Compound	Symmetry	System	Method	Result
cubic Mo6GaAl	Pm-3	-	DFT-PBEsol	density of states N(E) averaged over approximately EF ± 0.4 eV 0.437 states/eV per atom
cubic Co6NiRuSi16	Fm-3m	-	DFT-PBE	density of states N(E) averaged over approximately EF ± 0.4 eV 0.332 states/eV per atom
ZrAs2	Pnma	Ge substituting for As (7-fold site), 6.25% Ge	DFT-PBEsol	density of states N(E) averaged over approximately EF ± 0.4 eV 0.228 states/eV per atom
hexagonal pentamolybdenum trisilicide	-	Nb_Mo (15-fold site), 1/20 substitution	LAK	density of states N(E) averaged over approximately EF ± 0.4 eV 0.757 states/eV per atom
orthorhombic TiMo2ReS8	Pmm2	neutral S_Mo (site 2 of 2), 24-atom host supercell	optB88-vdW	density of states N(E) averaged over approximately EF ± 0.4 eV 0.392 states/eV per atom
monoclinic TiNb4CN4	C2/m	neutral C_i, 30-atom host supercell	SCAN	density of states N(E) averaged over approximately EF ± 0.4 eV 0.357 states/eV per atom
hexagonal VSSe	P63mc	As_S, 1/8 substitution	PBE+D3(BJ)	density of states N(E) averaged over approximately EF ± 0.4 eV 0.650 states/eV per atom; DOS spin polarization near EF 1.00 %; maximum spin magnetic moment on a single atom 0.310 μ_B
orthorhombic YNbSi4	Amm2	neutral V_Y, 30-atom host supercell	DFT-PBE	density of states N(E) averaged over approximately EF ± 0.4 eV 0.329 states/eV per atom
orthorhombic HfTiSi4	F222	neutral Si_Ti, 36-atom host supercell	DFT-PBEsol	density of states N(E) averaged over approximately EF ± 0.4 eV 0.368 states/eV per atom
RuO2	Pa-3	neutral N interstitial, 24-atom cell	DFT-PBE	density of states N(E) averaged over approximately EF ± 0.4 eV 0.491 states/eV per atom
orthorhombic VW	Cmmm	Ti_V, x_Ti = 25%	DFT-PBEsol	density of states N(E) averaged over approximately EF ± 0.4 eV 1.002 states/eV per atom
monoclinic TaWMoP3	Pm	-	DFT-PBE	density of states N(E) averaged over approximately EF ± 0.4 eV 0.416 states/eV per atom
triclinic Sc8P3I3	P-1	S_I (site 1 of 2), 1/6 substitution	vdW-DF-C09	density of states N(E) averaged over approximately EF ± 0.4 eV 0.713 states/eV per atom
monoclinic Hf4Zr2C3N3	Cm	neutral V_Hf (next to 3 C and 3 N), 24-atom host supercell	DFT (r2SCAN)	density of states N(E) averaged over approximately EF ± 0.4 eV 0.137 states/eV per atom
orthorhombic Ti2SiGe	Pmmm	Ga_Si, 1/8 substitution	AM05	density of states N(E) averaged over approximately EF ± 0.4 eV 0.637 states/eV per atom
orthorhombic HfZr2TiN4	Cmmm	C_N (next to 2 Hf, 2 Ti and 2 Zr), x_C = 6.25%	DFT-PBE	density of states N(E) averaged over approximately EF ± 0.4 eV 0.369 states/eV per atom